Simulation summary

harmonic transition-state theory on RPBE//rev-vdW-DF2 run on SiH2Cl2* → SiHCl2* + H* step on a CoSi(100) slab with Co/Si termination and 0.6 iPr-dad per nm² already adsorbed, 1.56 nm² cell, iPr-dad: 1,4-diisopropyl-1,4-diazabutadiene (remark: an adsorbed state may be short-lived) finished: decadic logarithm of the forward rate coefficient in s⁻¹ at 200 °C = 9.5, decadic logarithm of the forward rate coefficient in s⁻¹ at 300 °C = 10.2, decadic logarithm of the forward rate coefficient in s⁻¹ at 400 °C = 10.7
HSE06 on r2SCAN geometries run on amorphous In-Ga-Zn oxide (In:Ga:Zn = 3:1:1), In atom (bonded to 6 O; 3.39 Å from the defect) at interstitial H (charge -1; as H on metal; nearest metals Zn at 1.7 Å, In at 1.8 Å, Zn at 2.8 Å, Ga at 3.1 Å and In at 3.2 Å) (remark: such values missed their lab check, which had only other elements; a learned potential made the glass; usually not the lowest form at this charge) finished: QCC C_Q for In-115 = -175 MHz